| formula | space group | case | method | remark | result | experiment |
|---|---|---|---|---|---|---|
| In$_2$AlN$_3$ | Cmc2$_1$ | - | r²SCAN | - | κ$_{lat}$ along the a axis at room temperature from the phonon Boltzmann equation in r2SCAN 44.94 W/mK; κ$_{ph}$(300 K) parallel to b from the Peierls–Boltzmann equation at the r²SCAN level 50.91 W/mK; c-axis phonon thermal conductivity κ$_{ph}$ at room temperature (Boltzmann transport equation, r²SCAN meta-GGA) 52.73 W/mK; phonon mean free path at 50% cumulative lattice thermal conductivity at room temperature (BTE, r2SCAN) 413.4 nm; mean κ$_{lat}$ at room temperature with no phonon–isotope scattering (r2SCAN phonon BTE) 49.80 W/mK; Γ$_{4ph}$/Γ$_{total}$ of heat-carrying phonons at room temperature (r2SCAN, BTE) 4.0 % | - |
| CoAs$_2$O$_6$ | P$\bar{3}$1m | temperature: 300, grain: 50, mass of: As, mass: 50.9 | Boltzmann equation in r2SCAN+U, with As's mass set to 50.9 | without scattering by spins | lattice thermal conductivity along the b axis at room temperature (BTE, r2SCAN+U) with the atomic mass of one element modified 23.71 W/mK; κ$_{ph}$ ∥ c (300 K, phonon BTE, r2SCAN+U, mass of one atomic species changed) 12.30 W/mK; directionally averaged κ$_L$ (300 K, 50 nm grains, r²SCAN+U phonon BTE, one element's mass modified) 10.73 W/mK | - |
| Al4CON2 | I-42m | - | r2SCAN, without spin-orbit coupling, over all directions | - | electron effective mass 0.41 m_0 | - |
| TbCrGeO5 | Pbam | - | r2SCAN+DMFT at 600 K with no U on the anions | 4f levels left out | E(α = 5 μm⁻¹) in DMFT (insulator) 3.5 eV; solar absorptance α$_s$ of the 200 nm insulating film (DMFT) 9 %; α$_{DMFT}$(λ = 633 nm) 0.0 per μm; DMFT-calculated reflectivity R at λ = 633 nm 14 %; energy gap of the paramagnetic state in the DFT+DMFT calculation of optical properties 2.2 eV | - |
| ScZr4N4 | C2/m | - | r²SCAN | - | logarithmic average phonon frequency ω$_{log}$ in r2SCAN 29.1 meV; London penetration depth λ$_L$ in the clean limit 65 nm; r2SCAN superconducting coherence length in the clean limit 68 nm; relative spread of the superconducting gap Δ$_k$ across the Fermi surface in r2SCAN 44 %; twice the first moment of the Eliashberg function α²F(ω) in r2SCAN 917 meV² | - |
| monoclinic erbium oxyhydroxide | - | - | r2SCAN+rVV10 | 4f moments left out | magnetic moment per atom 0.00 μB/atom | - |
| BaFeTeO$_6$ | C2 | - | r²SCAN | - | rigidity modulus 40 GPa; elastic modulus (E) 105 GPa | - |
| KCu$_4$Sb$_2$ | R$\bar{3}$m | - | r²SCAN | - | theoretical density 6.17 g/cm^3; decomposition energy (negative if stable) 6 meV atom⁻¹; cohesive energy of the solid 3.24 eV atom⁻¹; electronic DOS g(E$_F$) 0.24 per eV per atom | - |
| Gd$_3$Al$_5$O$_{12}$ garnet | - | - | HSE06 | - | theoretical direct band gap 5.99 eV; theoretical energy gap including spin-orbit interaction 5.97 eV | optical gap 5.87 eV (garnet, UV/vis absorption) |
| Zn$_2$WO$_4$ | Imm2 | gap: G0W0, wavelength: 248, thickness: 500 | r2SCAN with independent particles and G0W0's gap | - | difference in optical absorption threshold between polarizations 0.18 eV; absorption coefficient at 248 nm 24.48 per μm; theoretical maximum solar cell efficiency for a film 500 nm thick 17.9 %; electronic contribution to the relative permittivity at the independent-particle level 5.50 | - |
| V$_2$B | I4/m | - | phonons alone in r2SCAN, at 300 K | - | r2SCAN electron mean free path at room temperature, including any spin-orbit correction 5.2 nm; intrinsic (phonon-limited) resistivity ρ at room temperature 22.70 micro-ohm cm | - |
| La$_3$As$_2$Te | C2/m | - | r²SCAN | - | incompressibility 66 GPa | - |